DFT results

| crystal | system | method | remark | log10 of the reverse rate constant in s⁻¹ at 300 °C, per site at unit coverages |
|---|---|---|---|---|
| the reaction Si2H6* → SiH3SiH2* + H* on Rh(211) precovered with 1.7 hfac per nm² | 1.78 nm² cell, hfac: hexafluoroacetylacetonate | harmonic transition-state theory on rev-vdW-DF2 | this method missed its lab check on clean surfaces' barriers; the layer rearranges into a higher form than its reference, and a lower one may exist; an adsorbate has partly split; an adsorbed state may be short-lived; the layer has a lower arrangement that the search missed; the search may have missed a lower arrangement of the layer; the saddle is mainly another motion than the bond's breaking | -16.0 |
| NiCl2(ad) → NiCl(ad) + Cl(ad) on Al/Ni-terminated NiAl(110) precovered with C2H5 at 5.3 × 10¹⁴ cm⁻² | A = 0.94 nm² | harmonic transition-state theory on r2SCAN+rVV10//rev-vdW-DF2 | the same calculation in rev-vdW-DF2 missed its lab check on clean surfaces' barriers; an adsorbed state may be short-lived; the layer rearranges into a lower form than its reference; the layer has a lower arrangement that the search missed; the saddle has no imaginary mode on a rigid slab; counts from the reactant's rearranged layer; the top may be too high, as its layer is in a higher form than the reactant's | 3.8 |